{"formula": "titanium iron antimonide Ti2Fe3Sb2", "sg": "R3m", "case": "(11-20)-oriented surface, d_slab = 6.3 Å", "xc": "r2SCAN", "E_vac − E_CBM [eV]": 4.2}
{"formula": "tin platinum sulfide Sn2PtS6", "sg": "C2/m", "case": "sheet, 2 layers thick", "xc": "optB86b-vdW", "E_vac − E_CBM [eV]": 5.0}
{"formula": "strontium tin fluoride SrSnF6", "sg": "Fm-3m", "case": "(001)-oriented surface, d_slab = 13.1 Å", "xc": "SCAN+rVV10", "E_vac − E_CBM [eV]": 3.4}
{"formula": "ordered Mg0.25Cd0.75S0.25Te0.75", "sg": "P3m1", "case": "(11-20)-oriented surface, d_slab = 6.7 Å", "xc": "r2SCAN", "E_vac − E_CBM [eV]": 3.4}
{"formula": "ordered PbSe0.5Te0.5", "sg": "P4/nmm", "case": "(101)-oriented surface, d_slab = 8.4 Å", "xc": "HSE06", "E_vac − E_CBM [eV]": 3.7}
{"formula": "MgHg4STe4", "sg": "I-4m2", "case": "(100) surface, 9.1 Å film", "xc": "PBEsol", "E_vac − E_CBM [eV]": 4.5}
{"formula": "NbMnIrAl intermetallic", "sg": "F-43m", "case": "(110)-oriented surface, d_slab = 8.6 Å", "xc": "HISS", "remark": "doubtful", "E_vac − E_CBM [eV]": 4.6}
{"formula": "Cd1 P1 S1 Se2", "case": "sheet", "xc": "WC", "E_vac − E_CBM [eV]": 4.3}